Simulation summary

compound; space group; system; method; remark; largest screened d-shell local moment in the paramagnetic phase [Bohr magnetons]; largest instantaneous d-shell magnetic moment [Bohr magnetons]
VNi₆Si; P4/mmm; -; PBEsol+DMFT; -; 0.356; 1.891
Ta₂MoVS₈; Pmm2; point defect Cl_S (next to 2 Ta and 1 V), 12.5% Cl substitution; PBEsol+DMFT; -; 0.444; 1.856
Sr₂MnPt₇P₃; F222; -; PBEsol+DMFT; -; 4.151; 4.223
Mn₃WO₆; R3̄; neutral point defect v_W (site 2 of 2), supercell of 40 atoms; PBEsol+DMFT; not the ground state; 4.806; 4.826